Simulation summary

Calculations on monoclinic Cr2TaS6 (space group C2/m, No. 12) with r²SCAN+rVV10 yield a mean Bader atomic volume of chromium of 9.1 Å³, a mean Bader atomic volume of tantalum of 11.5 Å³ and a mean Bader atomic volume of sulfur of 23.7 Å³.
With r²SCAN, we obtain for Pd2AsSe (space group P21/c) a mean Bader atomic volume of palladium of 16.8 Å³, a mean Bader atomic volume of arsenic of 17.2 Å³ and a mean Bader atomic volume of selenium of 21.9 Å³.
Calculations on tetragonal AgInBr4 (space group P-42c, No. 112) with r²SCAN+rVV10 yield a mean Bader atomic volume of silver of 24.5 Å³, a mean Bader atomic volume of indium of 19.2 Å³ and a mean Bader atomic volume of bromine of 38.6 Å³.
Calculations on hexagonal Zr6RuSi2 (space group P-62m, No. 189) with r²SCAN yield a mean Bader atomic volume of zirconium of 16.9 Å³, a mean Bader atomic volume of ruthenium of 25.5 Å³ and a mean Bader atomic volume of silicon of 25.3 Å³.
With r²SCAN, we obtain for Sc2Cu2Ga (space group Immm) a mean Bader atomic volume of scandium of 12.2 Å³, a mean Bader atomic volume of copper of 19.2 Å³ and a mean Bader atomic volume of gallium of 21.4 Å³.
Calculations on monoclinic HfSn(PO4)2 (space group C2/m, No. 12) with r²SCAN yield a mean Bader atomic volume of hafnium of 9.9 Å³, a mean Bader atomic volume of tin of 21.0 Å³, a mean Bader atomic volume of phosphorus of 2.8 Å³ and a mean Bader atomic volume of oxygen of 16.0 Å³.
With r²SCAN, we obtain for Sc2Ti3TaN6 (space group C2/m) a mean Bader atomic volume of scandium of 8.3 Å³, a mean Bader atomic volume of titanium of 8.0 Å³, a mean Bader atomic volume of tantalum of 10.8 Å³ and a mean Bader atomic volume of nitrogen of 11.8 Å³.
With r²SCAN, we obtain for Cu5Au4 (space group P-1) a mean Bader atomic volume of copper of 11.5 Å³ and a mean Bader atomic volume of gold of 17.9 Å³.
Calculations on monoclinic In2Se5 (space group C2/m, No. 12) with r²SCAN+rVV10 yield a mean Bader atomic volume of indium of 19.5 Å³ and a mean Bader atomic volume of selenium of 30.4 Å³.
Calculations on monoclinic Y5Ta2O12 (space group C2/m, No. 12) with r²SCAN yield a mean Bader atomic volume of yttrium of 12.6 Å³, a mean Bader atomic volume of tantalum of 9.4 Å³ and a mean Bader atomic volume of oxygen of 14.4 Å³.
With r²SCAN+U, we obtain for Rb2PuSi3O9 (space group P63/m) a mean Bader atomic volume of rubidium of 27.2 Å³, a mean Bader atomic volume of plutonium of 16.3 Å³, a mean Bader atomic volume of silicon of 2.8 Å³ and a mean Bader atomic volume of oxygen of 17.6 Å³.
Calculations on triclinic Rb2YNp3O12 (space group P-1, No. 2) with r²SCAN+U yield a mean Bader atomic volume of rubidium of 31.4 Å³, a mean Bader atomic volume of yttrium of 12.6 Å³, a mean Bader atomic volume of neptunium of 14.0 Å³ and a mean Bader atomic volume of oxygen of 17.5 Å³.
With r²SCAN+rVV10, we obtain for rhombohedral K3AgS2 (space group R-3c, No. 167) a mean Bader atomic volume of potassium of 23.3 Å³, a mean Bader atomic volume of silver of 32.6 Å³ and a mean Bader atomic volume of sulfur of 41.2 Å³.
Calculations on tetragonal UIr2Si2 (space group P4/nmm, No. 129) with r²SCAN yield a mean Bader atomic volume of uranium of 19.3 Å³, a mean Bader atomic volume of iridium of 22.0 Å³ and a mean Bader atomic volume of silicon of 10.2 Å³.
With r²SCAN, we obtain for monoclinic Rb3PO4·7H2O (space group P2_1, No. 4) a mean Bader atomic volume of rubidium of 25.9 Å³, a mean Bader atomic volume of hydrogen of 1.8 Å³, a mean Bader atomic volume of phosphorus of 2.9 Å³ and a mean Bader atomic volume of oxygen of 18.3 Å³.
With r²SCAN+rVV10, we obtain for trigonal CsLiReBr6 (space group P-31c, No. 163) a mean Bader atomic volume of cesium of 39.3 Å³, a mean Bader atomic volume of lithium of 3.7 Å³, a mean Bader atomic volume of rhenium of 15.0 Å³ and a mean Bader atomic volume of bromine of 37.2 Å³.
With r²SCAN+U, we obtain for orthorhombic SrCmVO4 (space group Aem2, No. 39) a mean Bader atomic volume of strontium of 15.8 Å³, a ⟨V_Bader⟩(Cm) of 17.5 Å³, a mean Bader atomic volume of vanadium of 7.5 Å³ and a mean Bader atomic volume of oxygen of 13.0 Å³.
Calculations on Mg3BeAl8O16 (space group P63mc) with r²SCAN yield a mean Bader atomic volume of magnesium of 4.9 Å³, a mean Bader atomic volume of beryllium of 1.4 Å³, a mean Bader atomic volume of aluminum of 3.2 Å³ and a mean Bader atomic volume of oxygen of 13.3 Å³.
Calculations on Mg11Au4In9 (space group Cmmm) with r²SCAN yield a mean Bader atomic volume of magnesium of 7.0 Å³, a mean Bader atomic volume of gold of 32.7 Å³ and a mean Bader atomic volume of indium of 33.5 Å³.
Calculations on tetragonal La2Ni4IrSn3 (space group P-4m2, No. 115) with r²SCAN yield a mean Bader atomic volume of lanthanum of 21.7 Å³, a mean Bader atomic volume of nickel of 15.7 Å³, a mean Bader atomic volume of iridium of 23.0 Å³ and a mean Bader atomic volume of tin of 21.8 Å³.
With r²SCAN, we obtain for orthorhombic La2PdZrS5 (space group Cmc2_1, No. 36) a mean Bader atomic volume of lanthanum of 20.5 Å³, a mean Bader atomic volume of palladium of 18.4 Å³, a mean Bader atomic volume of zirconium of 12.9 Å³ and a mean Bader atomic volume of sulfur of 24.4 Å³.
Calculations on tetragonal SrSnCl4 (space group I-4m2, No. 119) with r²SCAN+rVV10 yield a mean Bader atomic volume of strontium of 18.9 Å³, a mean Bader atomic volume of tin of 22.6 Å³ and a mean Bader atomic volume of chlorine of 36.2 Å³.
Calculations on orthorhombic Ti2RhIr (space group Cmmm, No. 65) with r²SCAN yield a mean Bader atomic volume of titanium of 9.2 Å³, a mean Bader atomic volume of rhodium of 19.1 Å³ and a mean Bader atomic volume of iridium of 21.6 Å³.
Calculations on Ca2Mg3Ir2Ga (space group Cm) with r²SCAN yield a mean Bader atomic volume of calcium of 15.0 Å³, a mean Bader atomic volume of magnesium of 10.6 Å³, a mean Bader atomic volume of iridium of 43.1 Å³ and a mean Bader atomic volume of gallium of 22.7 Å³.